Computed values

With DFT-PBEsol, we obtain for SrNbNO2 (space group P4mm) a bulk modulus of 112 GPa. With MACE-MPA-0 (machine-learned potential), we obtain for ZnCdSi2P3As (space group P1) a formation energy of -0.24 eV/atom. Calculations on 3R-TaSe2 (space group R3m) with HSE06+D3(BJ) (remark: without LO-TO splitting) yield a highest zone-center phonon frequency of 268 cm-1. With DFT-r2SCAN, we obtain for trigonal Ca1 Cu2 Ga2 La1 (space group P-3m1) a density of 5.726 g/cm³, a mean distance to the nearest neighbour of 2.720 Å, a lattice constant a of 4.307 Å, a lattice constant c of 8.044 Å and a mean distance from the La site to its 12 nearest neighbours of 3.242 Å. With DFT-HSE06, we obtain for CaCuP (space group P63/mmc) a formation energy of -0.96 eV/atom. With MS0, we obtain for hexagonal Mo1 S4 Se2 W2 (space group P-6m2) a computed smallest direct gap of 1.086 eV. Calculations on CdHgS2 (space group I-42d) (+0.5% biaxial strain in the (100) plane) with DFT-r2SCAN yield a lowest optical phonon at the zone centre (negative if imaginary) of 28.47 cm⁻¹. Calculations on hexagonal Cu1 Lu1 Si1 (space group P63mc) (biaxially strained by +2% in the (0001) plane) with DFT-PBEsol yield a lowest optical phonon at the zone centre (negative if imaginary) of 103.2 cm⁻¹.